{"compound": "Ba4Pt2ZnCuSb4", "space_group": "Imm2", "method": "PBEsol", "density of states within about 0.4 eV of the Fermi level [states/eV per atom]": 0.265, "highest zone-centre vibration of the computed cell [cm⁻¹]": 185.3}
{"compound": "NbZr5C6", "space_group": "P-3m1", "system": "on the lattice of NbTi5C6", "method": "HSE06", "density of states within about 0.4 eV of the Fermi level [states/eV per atom]": 0.158}
{"compound": "trigonal intermetallic Pd2PtIn3", "space_group": "P-3m1", "method": "LAK", "density of states within about 0.4 eV of the Fermi level [states/eV per atom]": 0.322, "energy of mixing from PdIn and PtIn in the Pm-3m structure [meV/atom]": -28.60}
{"compound": "monoclinic barium cobalt nickel germanide Ba6Co2NiGe3", "space_group": "Cm", "method": "r2SCAN", "density of states within about 0.4 eV of the Fermi level [states/eV per atom]": 0.612, "spin polarisation near the Fermi level [%]": -10.58, "largest spin moment on one atom [μB]": 1.743}
{"compound": "trigonal intermetallic Ni8LiCu3", "space_group": "P-3m1", "method": "HSE06", "density of states within about 0.4 eV of the Fermi level [states/eV per atom]": 0.366, "spin polarisation near the Fermi level [%]": -43.37, "largest spin moment on one atom [μB]": 0.797, "energy of mixing from Ni2Cu and Ni2Li in the P-3m1 structure [meV/atom]": -59.35}
{"compound": "tetragonal calcium tungsten nitride Ca3W2N6", "space_group": "I4/mmm", "system": "-1.2% biaxial strain in the (001) plane", "method": "MS1", "density of states within about 0.4 eV of the Fermi level [states/eV per atom]": 0.083}
{"compound": "V3CN2", "space_group": "Ima2", "method": "LDA", "density of states within about 0.4 eV of the Fermi level [states/eV per atom]": 0.331}
{"compound": "monoclinic palladium indium fluoride Pd2InF8", "space_group": "C2/m", "system": "-1% uniaxial strain along [010]", "method": "r2SCAN", "density of states within about 0.4 eV of the Fermi level [states/eV per atom]": 0.228, "energy relative to the unstrained cell [meV/atom]": 0.672, "uniaxial stress, positive in tension [GPa]": -1.230}
{"compound": "CrRh2Sn", "space_group": "I4/mmm", "system": "+2% uniaxial strain along [110]", "method": "rev-vdW-DF2+SOC", "density of states within about 0.4 eV of the Fermi level [states/eV per atom]": 0.669, "largest spin moment on one atom [μB]": 2.861, "largest orbital moment on one atom, in size [μB]": 0.023}
{"compound": "FePt2Ni", "space_group": "C2/m", "method": "MS0", "density of states within about 0.4 eV of the Fermi level [states/eV per atom]": 0.684, "spin polarisation near the Fermi level [%]": -54.01, "largest spin moment on one atom [μB]": 3.265}
{"compound": "tetragonal tantalum molybdenum aluminum nitride Ta2MoAlN2", "space_group": "P4/nmm", "method": "WC", "density of states within about 0.4 eV of the Fermi level [states/eV per atom]": 0.314}
{"compound": "Sn2S3", "space_group": "C2/m", "method": "optPBE-vdW", "density of states within about 0.4 eV of the Fermi level [states/eV per atom]": 0.429}